formula; symmetry; theory; remark; result
GdUTe6; Amm2; r2SCAN+rVV10; the magnetic order is undecided; "largest local moment 7.07 μ_B; saturation magnetisation μ_0M_s 0.13 T; absolute spin polarisation at the Fermi level 39 %; ferromagnetic stabilization energy relative to the lowest competing magnetic order -2 meV per magnetic atom"
La2N; R-3m; r2SCAN; -; "largest local moment 0.09 μ_B; saturation magnetisation μ_0M_s 0.11 T; absolute spin polarisation at the Fermi level 28 %"